V4Re3 in I4/mmm by PET-OMAD-S (machine-learned potential) (remark: without LO-TO splitting) → highest-frequency Γ mode without LO–TO splitting 329 cm-1
CS2 in P42/mnm, pressurized to 4 GPa by r2SCAN+D3(BJ) → conduction-band effective mass 0.77 m_e
Fe5PtPd3Ni in P4mm, -1.5% biaxial strain parallel to (100), zero out-of-plane strain by DFT-PBEsol → average nearest-neighbor distance 2.560 Å, shortest Pd–X distance (X in the first shell) 2.605 Å, maximum first-shell Pd–neighbour separation r_max 2.645 Å
Nb3Co8Ag in P3m1, at 12 GPa by DFT-PBEsol → a-axis lattice constant 4.617 Å, cell parameter along the c axis 7.541 Å, volumetric mass density 10.24 g/cm3, average nearest-neighbor distance 2.408 Å, mean Ag-site bond distance (CN = 16) 2.731 Å